Simulation summary

We ran rev-vdW-DF2 on Ni(CH₂CHCH)_ads → Ni_ads + CH₂CHCH_ads on Ni/Si-terminated NiSi(111) (remark: this method missed its lab check; the saddle has no imaginary mode on a rigid slab) and found that its Ea from the adsorbed reactant is 0.68 eV. When the CH₃ adsorbate on Mo(321) is calculated with rev-vdW-DF2 (remark: this method missed its lab check on binding energies), the ΔG of adsorption at 200 °C and a pressure of 10 Pa, harmonic adsorbate model is -1.62 eV, the ΔG of adsorption at 300 °C and a pressure of 10 Pa, harmonic adsorbate model is -1.39 eV and the ΔG of adsorption at 400 °C and a pressure of 10 Pa, harmonic adsorbate model is -1.15 eV.